When Na2TeF6 [P-31m] is calculated with DFT-r2SCAN, the calculated band gap is 4.49 eV. When KCdVBr$_6$ [No. 15] is calculated with r²SCAN+U+rVV10, the electron band mass is 15.00 m_e. When TiCl3 [C2/m] is calculated with r²SCAN+U+rVV10, the net magnetic moment μ is 0.00 Bohr magnetons per atom. When Ca$_2$Mn$_2$Ni$_{15}$ [No. 166] is calculated with DFT-r2SCAN, the calculated band gap is 0.00 eV. We ran DFT-r2SCAN on CrPt$_2$Au [No. 123] and found that its Cr–Pt nearest-neighbor distance is 2.79 Å and its Pt–Au nearest-neighbor distance is 2.79 Å. We ran r²SCAN+rVV10 shifted to the HSE06 gap on monoclinic PbN₂I₂ [C2/m, no. 12] and found that its n(0) is 2.16, its high-frequency relative permittivity is 4.65, its refractive index n (λ = 589 nm) is 2.30, its long-wavelength refractive-index anisotropy is 0.103, its optical birefringence at 589 nm is 0.129 and its Abbe number V$_d$ is 11. We ran DFT-r2SCAN on Pr$_4$Mn$_2$As$_5$ [No. 164] and found that its largest local spin moment inside an atomic sphere, neglecting 4f moments is 4.00 Bohr magnetons. We ran DFT-r2SCAN on LaNi$_3$ [No. 166] and found that its number of 5d electrons per lanthanum atom in filled states is 2.3, its band center ε_5d − E$_F$ of occupied La states is -2.63 eV, its number of 4f electrons per lanthanum atom in filled states is 0.2, its band center ε_4f − E$_F$ of occupied La states is -1.89 eV, its number of 3d electrons per nickel atom in filled states is 8.8 and its band center ε_3d − E$_F$ of occupied Ni states is -1.93 eV. We ran DFT-r2SCAN on cubic K₂NaRhF₆ [Fm-3m, no. 225] and found that its mean net atomic charge of K from Bader analysis is 0.91 e, its mean net atomic charge of Na from Bader analysis is 0.90 e, its mean net atomic charge of Rh from Bader analysis is 1.65 e and its mean net atomic charge of F from Bader analysis is -0.73 e. We ran r²SCAN shifted to the HSE06 gap on SmCuS$_2$ [No. 14] and found that its n(0) is 2.80, its high-frequency relative permittivity is 7.83, its refractive index n (λ = 589 nm) is 3.15, its long-wavelength refractive-index anisotropy is 0.103, its optical birefringence at 589 nm is 0.221 and its photon energy at which the direct absorption coefficient reaches 1 μm⁻¹ is 2.16 eV. When Bi$_2$SnO$_5$ [No. 62] is calculated with DFT-r2SCAN, the mean net atomic charge of Bi from Bader analysis is 1.94 e, the mean net atomic charge of Sn from Bader analysis is 2.58 e and the mean net atomic charge of O from Bader analysis is -1.29 e. We ran r²SCAN+rVV10 on La$_4$SnSiTe$_2$ [No. 10] and found that its Re(ε) at 633 nm is 7.1 and its imaginary part of the dielectric constant at a wavelength of 633 nm is 8.4. When Ho$_2$FeC$_4$ [No. 72] is calculated with DFT-r2SCAN, the number of 5d electrons per holmium atom in filled states is 1.9, the band center ε_5d − E$_F$ of occupied Ho states is -3.87 eV, the number of 3d electrons per iron atom in filled states is 6.8, the band center ε_3d − E$_F$ of occupied Fe states is -2.13 eV, the number of 2p electrons per carbon atom in filled states is 3.2 and the band center ε_2p − E$_F$ of occupied C states is -4.79 eV. When Mn$_2$PuSe$_4$ [No. 63] is calculated with DFT-r2SCAN, the free-carrier plasma frequency is 1.69 eV, the rms Fermi velocity ⟨v_F²⟩^(1/2) is 2.29 ×10⁵ m/s, the electrical resistivity times electron MFP is 42.1 ×10⁻¹⁶ Ω m², the ω$_p$,min is 1.41 eV, the maximum plasma energy ħω_p is 2.12 eV and the resistivity–mean free path product along the best axis is 28.8 ×10⁻¹⁶ Ω m². When Cs$_2$(N$_3$)Br [No. 127] is calculated with r²SCAN+rVV10, the calculated minimum vertical gap between the valence and conduction bands is 4.43 eV. We ran r²SCAN shifted to the HSE06 gap on SrAg$_2$SnS$_4$ [No. 23] and found that its n(0) is 2.46, its high-frequency relative permittivity is 6.07, its refractive index n (λ = 589 nm) is 2.67, its long-wavelength refractive-index anisotropy is 0.187, its optical birefringence at 589 nm is 0.262 and its photon energy at which the direct absorption coefficient reaches 1 μm⁻¹ is 2.52 eV. We ran r²SCAN+rVV10 on CeTeCl [P4/nmm] and found that its electron mass m* in the basal (ab) plane is 1.2 m_e and its m$_e$*[001] is 2.7 m_e. We ran r²SCAN+rVV10 on V$_2$TeSe$_3$ [No. 6] and found that its total DOS at the Fermi energy calculated with SOC is 0.41 per eV per atom. We ran r²SCAN+rVV10 on C20H16CoN6O10 [P-1] and found that its energy above the convex hull is 165 meV per atom, its cohesive energy (E$_{coh}$) is 5.23 eV/atom and its ρ is 1.90 g cm⁻³. We ran DFT-r2SCAN on Zr2Rh4Pd2B [I4/mmm] and found that its G is 86.7 GPa, its modulus of elasticity in tension is 230 GPa, its Poisson's coefficient ν is 0.33, its ρ is 10.4 g cm⁻³, its inverse volume compressibility is 220 GPa and its universal anisotropy factor A$_U$ is 0.14. We ran r²SCAN shifted to the HSE06 gap on NaHg$_2$O$_2$Cl [No. 180] and found that its n(0) is 1.95, its high-frequency relative permittivity is 3.82, its refractive index n (λ = 589 nm) is 2.01, its long-wavelength refractive-index anisotropy is 0.146, its optical birefringence at 589 nm is 0.161 and its Abbe number V$_d$ is 25. We ran DFT-r2SCAN on Mg$_6$Zn$_5$Sn [No. 71] and found that its ⟨V$_{Bader}$⟩(Mg) is 6.9 Å^3, its ⟨V$_{Bader}$⟩(Zn) is 28.4 Å^3 and its ⟨V$_{Bader}$⟩(Sn) is 37.4 Å^3. We ran r²SCAN+U+rVV10 on Cu$_2$FeCl$_6$ [No. 2] and found that its electron band mass is 11.00 m_e. We ran DFT-r2SCAN on ThCr2Si2-type PrNi$_2$As$_2$ and found that its E$_f$ is -0.86 eV/atom. We ran r²SCAN+rVV10 shifted to the HSE06 gap on RbTlIn$_2$Br$_8$ [No. 82] and found that its photon energy at which the direct absorption coefficient reaches 1 μm⁻¹ is 4.06 eV, its calculated blueshift of the absorption onset from the bandgap is 0.10 eV, its photon energy at which the direct absorption coefficient reaches 10 μm⁻¹ is 4.16 eV, its α$_{direct}$ at λ = 589 nm is 0.00 per μm and its ideal solar cell efficiency for a 0.5 μm thick absorber with direct absorption only is 0.0 %. When BaLuAgSe$_2$S [No. 63] is calculated with r²SCAN+rVV10 shifted to the HSE06 gap, the n(0) is 2.53, the high-frequency relative permittivity is 6.40, the refractive index n (λ = 589 nm) is 2.69, the long-wavelength refractive-index anisotropy is 0.053, the optical birefringence at 589 nm is 0.074 and the photon energy at which the direct absorption coefficient reaches 1 μm⁻¹ is 2.73 eV. We ran DFT-r2SCAN on Sc$_2$Mg$_2$Ni$_3$ [No. 166] and found that its Re(ε) at 633 nm is -6.5 and its imaginary part of the dielectric constant at a wavelength of 633 nm is 14. We ran r²SCAN+U+rVV10 on TlMnGe$_2$Br$_8$ [No. 2] and found that its m*$_e$ (∥ layers) is 4.2 m_e, its conduction-band density-of-states effective mass is 6.0 m_e, its effective density of states in the conduction band at 300 K is 3.7e+20 cm^-3, its gap to the next-higher conduction band in the same spin channel is 2.80 eV, its energy distance to the bottom of the conduction band of opposite spin is 2.32 eV and its hole effective mass is 1.1 m_e. We ran DFT-r2SCAN on BaCa(O2)2 [P-1] and found that its compression modulus is 82 GPa. When CaSc$_2$Au$_4$Zn [No. 166] is calculated with DFT-r2SCAN, the G is 14.4 GPa, the modulus of elasticity in tension is 39.9 GPa, the Poisson's coefficient ν is 0.39, the ρ is 10.3 g cm⁻³, the inverse volume compressibility is 51.5 GPa and the universal anisotropy factor A$_U$ is 13. We ran DFT-r2SCAN on La5Bi [Cmmm] and found that its N(E$_F$) is 1.18 per eV per atom. We ran DFT-r2SCAN on KTeO$_2$F [No. 14] and found that its energy above the convex hull is 0.0 meV per atom, its cohesive energy (E$_{coh}$) is 3.77 eV/atom, its ρ is 3.95 g cm⁻³ and its formation energy E$_f$ calculated with spin–orbit coupling (SOC) is -1.818 eV/atom.